First-principles data

At the r2SCAN+rVV10 level, CsCl-type TlI (remark: without LO-TO splitting) shows a top optical phonon of 35 cm⁻¹. Experiment gives it a zone-centre TO phonon of 53 cm⁻¹ (CsCl type, infrared absorption). At the r²SCAN level, tetragonal SrTa2O6 (No. 123) (remark: without LO-TO splitting) shows a top optical phonon of 906 cm⁻¹. According to r2SCAN+D4, tetragonal Bi3O4I (No. 123) (remark: without LO-TO splitting) has a top optical phonon of 498 cm⁻¹.